Calculated properties

| Formula | Symmetry | Case | Functional | Remark | Result |
|---|---|---|---|---|---|
| BaAl4O7 | Pmn21 | Co atom occupying an Al lattice site, 4b position, fractional coordinates 0.25, 0.18, 0.47 | hybrid DFT (HSE06) | - | charge-state transition level (+/0) referenced to the VBM 0.73 eV; charge-state transition level (+/0) under the CBM 5.33 eV; charge-state transition level (0/-) referenced to the VBM 2.94 eV; charge-state transition level (0/-) under the CBM 3.12 eV |
| In2O3 | - | Sc migration by the vacancy mechanism, bixbyite, on In's site, paired with a vacancy of In, charge -3 | DFT (r2SCAN) | this method missed its lab check | E_m (3D) 2.23 eV |
| wurtzstannite copper zinc tin sulfide | - | Er atom occupying a Cu lattice site, growth conditions giving the lowest defect formation energy | r2SCAN with HSE06 band edges | further charges may be stable | E_f(q = +2, E_F = E_VBM) 1.07 eV; E_f(q = +1, E_F = E_VBM) 1.94 eV; E_f(q = 0, E_F = E_VBM) 2.29 eV |
| CuMg2GaS4 | I-42m | Mg-site vacancy | hybrid DFT (HSE06) | - | charge-state transition level (2+/0) referenced to the VBM 0.09 eV; charge-state transition level (2+/0) under the CBM 2.86 eV; charge-state transition level (0/-) referenced to the VBM 0.58 eV; charge-state transition level (0/-) under the CBM 2.38 eV; charge-state transition level (-/2-) referenced to the VBM 1.20 eV; charge-state transition level (-/2-) under the CBM 1.76 eV |
| Sc3Co2Si4 | C2/m | (100) surface, ending in half a plane of Sc over Si | DFT (r2SCAN) | - | outward displacement of the outermost Sc atoms relative to the slab centre -0.38 Å |
| Pb5(PO4)3Cl (lead chlorophosphate) | P63/m | (10-12)-oriented surface, terminated by O (out of Pb2O), with O (out of Pb2O2), O, half a plane of Pb2P2O2, Pb2O (out of Pb2O2), 2 Pb (out of Pb2O) and O beneath, from the bulk band edges | DFT (r2SCAN) | - | valence band maximum below the vacuum level 6.56 eV |
| Sb2S3 (antimony sulfide) | C2/m | S-on-Sb antisite defect, 4i, frac. coords. 0.13 0 0.49, growth conditions minimizing the defect's E_form | r2SCAN+rVV10 with HSE06 band edges | - | ΔH_f (E_F = E_VBM + E_g/2) 1.32 eV |
| ScAl3C3 | P63/mmc | B atom occupying a C lattice site, 4f site at (1/3, 2/3, 0.09) | r2SCAN with HSE06 band edges | - | charge-state transition level (0/-) referenced to the VBM 0.04 eV; charge-state transition level (0/-) under the CBM 0.71 eV |
| InAl3Sb4 | P-43m | neutral Sb-site vacancy, at the Sb-rich extreme | r2SCAN+rVV10 | - | E_f (unrelaxed) 4.27 eV; total moment difference (final − initial) 1 μB |
| MgZnO2 | R-3m | (10-17)-oriented surface, terminated by half a plane of Zn, with O beneath, from the bulk band edges | DFT (r2SCAN) | - | electron affinity (EA) 1.96 eV |
| Y2ZnS4 | Pnma | Mg atom occupying an Y lattice site, crystallographic site 4a located at 0, 0, 0 | r2SCAN with HSE06 band edges | - | luminescence band width at 300 K for capture of an electron by the defect with charge 0 0.47 eV |
| AgZnPO4 (silver zinc phosphate) | P21 | interstitial O | r2SCAN with HSE06 band edges | further charges may be stable | charge-state transition level (-/2-) referenced to the VBM 3.01 eV; charge-state transition level (-/2-) under the CBM 0.89 eV |
| La1.5Gd0.5O3 | P-3m1 | random alloy | DFT (r2SCAN) | - | average sphere-integrated spin moment magnitude per Gd atom 6.85 μB |
| La2Zr2O7 (lanthanum zirconate) | Fd-3m | V(La) migration, ion charge: 3, path: the easiest | r2SCAN on a learned potential's paths | - | migration barrier 2.66 eV |
| zinc-blende GaAs | F-43m | Ga on As's site next to S on As's site | hybrid DFT (HSE06) | - | charge-state transition level (+/0) referenced to the VBM 0.22 eV; charge-state transition level (+/0) under the CBM 1.13 eV; charge-state transition level (0/-) referenced to the VBM 0.49 eV; charge-state transition level (0/-) under the CBM 0.86 eV |
| La2O2Se (lanthanum oxyselenide) | P-3m1 | O-site vacancy | DD-RSH-CAM | further charges may be stable | charge-state transition level (2+/+) referenced to the VBM 1.94 eV; charge-state transition level (2+/+) under the CBM 1.99 eV; charge-state transition level (+/0) referenced to the VBM 2.97 eV; charge-state transition level (+/0) under the CBM 0.96 eV |
| CaPt3Ga2 | P6/mmm | (20-21)-oriented surface, terminated by half a plane of Ca, with Ga beneath | DFT (r2SCAN) | - | workfunction 4.18 eV |
| Mg3Nb2O8 | Cmce | F atom occupying an O lattice site, Wyckoff site 16g, x = 0.24, y = 0.12, z = 0.49 | r2SCAN with HSE06 band edges | further charges may be stable | unpaired-electron count n_unp at a net charge of +1 0.00; unpaired-electron count n_unp at a net charge of 0 1; unpaired-electron count n_unp at a net charge of -1 0.00 |
| Fe2GeO5 | P-1 | (001)-oriented surface, terminated by 2 O, with Fe and O beneath, from the bulk band edges | r2SCAN+U | - | valence band maximum below the vacuum level 7.15 eV |
| Ga2O3 | - | Ag migration by the interstitial mechanism, β-phase, charge +1 | CCSD(T) embedded in RPA+ | this method missed its lab check | E_mig for diffusion along [0 1 0] 0.06 eV |
| Zn2TiO4 | P4322 | Zn on Ti's site, in the growth that favours it most | r2SCAN with HSE06 band edges | - | ΔH_f (E_F = E_VBM + E_g/2) 1.29 eV |
| WRu3 | Pm-3m | (110)-oriented surface, terminated by half a plane of Ru, with WRu beneath | DFT (r2SCAN) | - | surface energy σ 3.03 J/m^2 |
| CaRh2In2 | P4/mbm | (110)-oriented surface, terminated by half a plane of Ca, with RhIn beneath | DFT (r2SCAN) | - | workfunction 2.61 eV |
| L12 TiPd3 | Pm-3m | (110) surface, ending in half a plane of Pd over TiPd | DFT (r2SCAN) | - | surface energy σ 2.07 J/m^2 |